Simulation summary

- Ru(0001) (clean surface), surface Ru atom (bonded to 9 Ru, and to 2 C and Mo of the adsorbate; 0.2 Å above the adsorbate-free surface's top heavy atom; one of 2 alike) beside intact adsorbed Mo(C6H6)2, adsorbate coverage of 0.99 per nm²: PBEsol ΔSCF on r²SCAN+rVV10 geometries (remark: its lab check passed, but had no case like this; partly dissociated, with a bond stretched by over 18%; at best metastable, as a reacted form is lower) Ru 3d5/2 core-electron binding energy (CEBE) from E<sub>F</sub> on a scale anchored to one measured line 279.87 eV, binding energy offset of the ruthenium 3d5/2 photoemission peak from the substrate's own peak -0.12 eV